DFT results

AgCuSrBa (F4̄3m) / PBEsol / mean density of states in a window of roughly ±0.2 eV centred on E_F: 0.759 states/eV per atom / mean carrier speed at the Fermi energy: 4.815 10⁵ m/s / arithmetic mean of the Voigt and Reuss shear moduli: 15.25 GPa / Young's modulus (Voigt–Reuss–Hill average): 39.24 GPa / c11: 49.94 GPa / c12: 20.94 GPa
Hf₃STe₃Se₂ (P1) / rVV10 / mean density of states in a window of roughly ±0.2 eV centred on E_F: 0.080 states/eV per atom
CuPt (Pm3̄m) / SCAN / mean density of states in a window of roughly ±0.2 eV centred on E_F: 1.197 states/eV per atom / mean carrier speed at the Fermi energy: 3.182 10⁵ m/s
BiIn2SbTe6 (Cm), +4.5% shear strain between [100] and [010] / rVV10 (remark: doubtful: the k-mesh, or the interpolation on it, may be too coarse) / mean density of states in a window of roughly ±0.2 eV centred on E_F: 0.176 states/eV per atom
Al₃CoPt₂ (P4/mmm), uniaxially strained by -0.75% along [110] / HISS / mean density of states in a window of roughly ±0.2 eV centred on E_F: 0.193 states/eV per atom
ε-Ti2N (P42/mnm) / rev-vdW-DF2 / mean density of states in a window of roughly ±0.2 eV centred on E_F: 0.481 states/eV per atom
SnNaS₂ (R3̄m) / r2SCAN+SOC / mean density of states in a window of roughly ±0.2 eV centred on E_F: 0.535 states/eV per atom / mean carrier speed at the Fermi energy: 3.424 10⁵ m/s
anti-CdI2-type Ti₂O, shear strain of +4.5% between the [112̄0] and [11̄00] directions / GFN1-xTB (tight binding) / mean density of states in a window of roughly ±0.2 eV centred on E_F: 2.266 states/eV per atom / mean carrier speed at the Fermi energy: 0.795 10⁵ m/s / energy difference ΔE with respect to the unstrained lattice: 5.085 meV per atom / σ_shear: 2.962 GPa
ScSi₂ (P6/mmm) / PBEsol+U / mean density of states in a window of roughly ±0.2 eV centred on E_F: 0.582 states/eV per atom / mean carrier speed at the Fermi energy: 6.084 10⁵ m/s
FeSr₂O₂F₂ (I4/mmm) / PBEsol+SOC / mean density of states in a window of roughly ±0.2 eV centred on E_F: 0.330 states/eV per atom / largest local magnetic moment (spin contribution): 2.943 μB / maximum on-site orbital magnetic moment (absolute value): 0.043 μB
PdNbTiHf (P4mm) / MS2 / mean density of states in a window of roughly ±0.2 eV centred on E_F: 0.830 states/eV per atom / mean carrier speed at the Fermi energy: 3.928 10⁵ m/s
Ru₃TiC (Pm3̄m) / PBEsol / mean density of states in a window of roughly ±0.2 eV centred on E_F: 0.269 states/eV per atom / arithmetic mean of the Voigt and Reuss shear moduli: 186.3 GPa / Young's modulus (Voigt–Reuss–Hill average): 461.6 GPa / c11: 618.4 GPa / c12: 132.4 GPa / c44: 155.8 GPa
V4Rh (I4/m), on the lattice of Ta4Rh / r2SCAN / mean density of states in a window of roughly ±0.2 eV centred on E_F: 1.028 states/eV per atom
Rh₄FeGe₃ (P4/mmm), fixed FeCo₄Ge₃ cell / PBEsol / mean density of states in a window of roughly ±0.2 eV centred on E_F: 0.812 states/eV per atom / DOS spin polarization near E_F: -34.65 % / largest local magnetic moment (spin contribution): 2.735 μB
Zn₂Si (Fm3̄m), +2% biaxial strain parallel to (001), zero out-of-plane strain / HSE06 / mean density of states in a window of roughly ±0.2 eV centred on E_F: 0.171 states/eV per atom / mean carrier speed at the Fermi energy: 10.41 10⁵ m/s / energy difference ΔE with respect to the unstrained lattice: 7.245 meV per atom / average of the two in-plane principal stresses (tension taken as positive): 3.127 GPa
PtV₇ (Im3̄m) / LDA / mean density of states in a window of roughly ±0.2 eV centred on E_F: 0.839 states/eV per atom
delta-AuSn (P63/mmc) / HSE06 / mean density of states in a window of roughly ±0.2 eV centred on E_F: 0.320 states/eV per atom / mean carrier speed at the Fermi energy: 11.53 10⁵ m/s
Sn₃PtBa (I4mm) / PBEsol / mean density of states in a window of roughly ±0.2 eV centred on E_F: 0.337 states/eV per atom / ħω_p (directional average): 4.227 eV / unscreened plasma energy in the basal plane: 4.470 eV / Drude plasma frequency for light polarized along c: 3.692 eV / (ρλ)_avg over directions: 21.03 10⁻¹⁶ Ω m² / product of resistivity and electron mean free path in the ab plane: 19.30 10⁻¹⁶ Ω m²
GaMo₆Si (Pm3̄) / TPSS / mean density of states in a window of roughly ±0.2 eV centred on E_F: 0.503 states/eV per atom
K2NbRuO6 (P4/mmm) / r2SCAN / mean density of states in a window of roughly ±0.2 eV centred on E_F: 0.233 states/eV per atom / DOS spin polarization near E_F: 48.54 %
antiperovskite AlTi₃C / HSE06 / mean density of states in a window of roughly ±0.2 eV centred on E_F: 0.386 states/eV per atom
Pd₂MoTa (Cmmm) / PBEsol / mean density of states in a window of roughly ±0.2 eV centred on E_F: 0.704 states/eV per atom / mean carrier speed at the Fermi energy: 4.152 10⁵ m/s / arithmetic mean of the Voigt and Reuss shear moduli: 108.7 GPa / Young's modulus (Voigt–Reuss–Hill average): 283.8 GPa / ħω_p (directional average): 5.533 eV / (ρλ)_avg over directions: 9.083 10⁻¹⁶ Ω m²
TiCu₂Ag (I4̄m2) / r2SCAN / mean density of states in a window of roughly ±0.2 eV centred on E_F: 0.786 states/eV per atom / mean carrier speed at the Fermi energy: 2.962 10⁵ m/s / ħω_p (directional average): 3.946 eV / unscreened plasma energy in the basal plane: 4.413 eV / Drude plasma frequency for light polarized along c: 2.788 eV / (ρλ)_avg over directions: 11.38 10⁻¹⁶ Ω m²
Cu2Co2PtNi (P4/mmm) / PBEsol / mean density of states in a window of roughly ±0.2 eV centred on E_F: 1.117 states/eV per atom / DOS spin polarization near E_F: -67.88 % / largest local magnetic moment (spin contribution): 1.716 μB
PtZn₅V₂ (C222) / v2-sregTM / mean density of states in a window of roughly ±0.2 eV centred on E_F: 0.630 states/eV per atom / DOS spin polarization near E_F: 32.87 % / largest local magnetic moment (spin contribution): 1.459 μB
B8 AlAs / HSE06 / mean density of states in a window of roughly ±0.2 eV centred on E_F: 0.148 states/eV per atom
BaPdZn2 (R-3m), +1.2% biaxial strain in the (0001) plane / r2SCAN+SOC / mean density of states in a window of roughly ±0.2 eV centred on E_F: 0.550 states/eV per atom / mean carrier speed at the Fermi energy: 5.265 10⁵ m/s / energy difference ΔE with respect to the unstrained lattice: 3.052 meV per atom / average of the two in-plane principal stresses (tension taken as positive): 1.702 GPa
FeCuBaYO₅ (P4mm), uniaxially strained by -1% along [001] / r2SCAN (remark: not the ground state) / mean density of states in a window of roughly ±0.2 eV centred on E_F: 0.112 states/eV per atom / DOS spin polarization near E_F: 31.07 % / largest local magnetic moment (spin contribution): 3.771 μB / energy difference ΔE with respect to the unstrained lattice: 0.345 meV per atom / σ (uniaxial, tension positive): -0.890 GPa
InLaMg₂Si (I4mm) / TASK / mean density of states in a window of roughly ±0.2 eV centred on E_F: 0.482 states/eV per atom
Bi2Te3-type In2Te3 (R-3m), +3% uniaxial strain along [11-20] / r2SCAN+D3(BJ)-ATM+SOC / mean density of states in a window of roughly ±0.2 eV centred on E_F: 0.249 states/eV per atom
Mo (Im-3m), +1% uniaxial strain along [110], other dimensions held / HLE17 / mean density of states in a window of roughly ±0.2 eV centred on E_F: 0.746 states/eV per atom / mean carrier speed at the Fermi energy: 7.553 10⁵ m/s
Pd₃Se₂ (R32) / MGGAC / mean density of states in a window of roughly ±0.2 eV centred on E_F: 0.380 states/eV per atom